DFT results

Q: What does PBEsol at r2SCAN's lattice give for Be substituting for In next to Si substituting for In in InP (charge 0, Cs symmetry, local vibrational mode: the 3rd highest of 12 found about its light atoms) (remark: further local modes may be missing; the cell may be too small)?
A: The vibrational wavenumber in the harmonic approximation using a cell with 64 sites and a single k point is 399 1/cm.

Task: estimate the rev-vdW-DF2 result for the band of the C-C stretch of CH3 bonded to C (mixed with the N-C stretch of CH2 bonded to C and N; the 3rd highest in wavenumber of 3 such; 2 modes per cell) at the reacting site after the step Si-H* + Hf(NEtMe)4 → Si-Hf(NEtMe)3* + HNEtMe on dimerized Si(100) slab (2×1 reconstruction, one terminal H per dimer atom) (1.2 nm² supercell) (remark: the product may have lower forms).
Answer: intensity-weighted band centre (harmonic) 876 1/cm

Q: What does r2SCAN+rVV10 give for the band of the torsion of CH3 bonded to C (2 modes per cell) at the reacting site before the step O-SiH2(NHtBu)* + H2O → O-SiH2(OH)* + tBuNH2 (earlier: SiH2(NHtBu)2 binds at O-H and loses NHtBu as tBuNH2) on amorphous InGaZnO4 with 6.9 OH per nm² (1.2 nm² cell) (remark: such values missed their lab check in r2SCAN+rVV10; one small patch, and a learned potential made the glass)?
A: The intensity-weighted band centre (harmonic) is 311 1/cm and the harmonic band position after H → D exchange is 225 1/cm.

Task: estimate the PBEsol result for the band of the in-plane vibration of H bonded to three Ru (the higher in wavenumber of 2 such; one mode per cell) at the reacting site after the step Pt(MeCp)Me3 → C9H15Pt* + H* (Pt(MeCp)Me3 dissociates at a C-H bond of the ring's methyl) on O/Ru(0001) at θ = 1/4 ML, hcp hollow sites, (2×2) (1.0 nm² supercell) (remark: such values missed their lab check in r2SCAN+rVV10; the product may have lower forms).
Answer: harmonic normal-mode frequency 897 1/cm

Task: estimate the r2SCAN+rVV10 result for the band of the Hf-O stretch of OH bonded to Hf (mixed with the bend of OH bonded to Hf; the 2nd highest in wavenumber of 3 such; one mode per cell) at the reacting site before the step Hf-O-H* + TiCl4 → Hf-O-TiCl3* + HCl (earlier: HfCl4 binds at O-H and loses Cl as HCl, then H2O replaces the grafted group's Cl with OH, releasing HCl (three times)) on (101)-oriented alpha-cristobalite SiO2 with 4.9 Q3 Si-OH surface sites per nm² (1.6 nm² supercell) (remark: such values missed their lab check in r2SCAN+rVV10; less sure, as it couples to atoms that were held).
Answer: harmonic normal-mode frequency 616 1/cm

Task: estimate the r2SCAN+rVV10 result for a gain peak (mostly the antisymmetric deformation of CH3 bonded to N; the lower in wavenumber of 2 such) in the infrared difference spectrum (after less before, reacting groups only, field normal to the surface, 20 cm-1 line width) of the step S-H* + Hf(NMe2)4 → S-Hf(NMe2)3* + HNMe2 on Ge(100)-(2×1), with one SH and one H on each dimer, and every SH on the same side of the row (1.3 nm² cell) (remark: the product may have lower forms).
Answer: harmonic normal-mode frequency 1462 1/cm

Q: What does PBEsol at r2SCAN's lattice give for Na substituting for Ga in GaN (charge +1, C3v symmetry, local vibrational mode: the 3rd highest of 3, mostly of atoms other than the defect's Na, in a phonon gap) (remark: its lab check passed, but had no case like this; the ground state's spin is unsure)?
A: The mode frequency (harmonic) is 440 1/cm.

Task: estimate the rev-vdW-DF2 result for the band of the Hf-Cl stretch of Cl bonded to Hf (2 modes per cell) at the reacting site after the step HfCl4 → HfCl3* + Cl* on clean (111) surface of platinum (1.1 nm² supercell) (remark: such values missed their lab check in r2SCAN+rVV10; the product may have lower forms).
Answer: intensity-weighted band centre (harmonic) 351 1/cm

Task: estimate the r2SCAN+rVV10 result for the band of the scissor of CH2 bonded to two C (the lower in wavenumber of 2 such; one mode per cell) at the reacting site after the step Ru(EtCp)2 → C14H17Ru* + H* (Ru(EtCp)2 dissociates at a C-H bond of an ethyl's CH3) on Ir(111), with a quarter layer of O in fcc hollows (2×2) (1.0 nm² cell) (remark: such values missed their lab check in r2SCAN+rVV10; the product may have lower forms).
Answer: harmonic normal-mode frequency 1388 1/cm and harmonic band position after H → D exchange 1039 1/cm

Task: estimate the rev-vdW-DF2 result for the band of the skeletal bend at CH bonded to two C and Ru (the lower in wavenumber of 2 such; 2 modes per cell) at the reacting site after the step RuCp2 → Ru(C5H5)* + C5H5* on clean (110) surface of molybdenum (1.1 nm² supercell) (remark: such values missed their lab check in r2SCAN+rVV10; the product may have lower forms).
Answer: intensity-weighted band centre (harmonic) 562 1/cm

Task: estimate the RPBE at r2SCAN's lattice result for Lu substituting for Hf next to S substituting for O in monoclinic HfO2 (charge +3, at a 3-fold site of O, C1 symmetry, local vibrational mode: the 2nd highest of 2, mainly a stretch of O-S) (remark: its lab check passed, but had no case like this; may lie within the host's longitudinal optical band).
Answer: mode frequency (harmonic) 826 1/cm

Task: estimate the rev-vdW-DF2 result for the band of the O-H stretch of weakly hydrogen-bonded OH bonded to two Al (mixed with the O-H stretch of hydrogen-bonded OH bonded to two Al; one mode per cell) at the reacting site after the step O-H* + SiH2Cl2 → O-SiH2Cl* + HCl on hydroxylated alpha-Al2O3 (0001) carrying 15.3 × 10¹⁴ bridging OH/cm² (1.4 nm² supercell) (remark: such values missed their lab check in r2SCAN+rVV10; the product may have lower forms).
Answer: harmonic normal-mode frequency 3660 1/cm

Task: estimate the PBEsol result for the band of the antisymmetric C-H stretch of CH3 bonded to N (the 3rd highest in wavenumber of 3 such; one mode per cell) at the reacting site after the step SiMe3(NMe2) → SiMe3* + NMe2* on bare β-Si3N4(0001) (1.5 nm² cell) (remark: such values missed their lab check in r2SCAN+rVV10; the product may have lower forms).
Answer: harmonic normal-mode frequency 2950 1/cm

Q: What does HSE06 give for C on S's site next to N on S's site in 2H-MoS2 in P63/mmc (2H polytype, at the measured lattice, charge -1, C3v symmetry, local vibrational mode: the 3rd highest of 4, 2-fold degenerate)?
A: The mode frequency (harmonic) is 660 1/cm.

Task: estimate the r2SCAN+rVV10 result for the band of the rock of CH3 bonded to N (mixed with the antisymmetric N-C stretch of CH3 bonded to N; the 4th highest in wavenumber of 4 such; one mode per cell) at the reacting site after the step SiMe3(NMe2) → SiMe3* + NMe2* on clean (100) surface of copper (1.0 nm² supercell) (remark: such values missed their lab check in r2SCAN+rVV10; the product may have lower forms).
Answer: harmonic normal-mode frequency 1033 1/cm and harmonic band position after H → D exchange 807 1/cm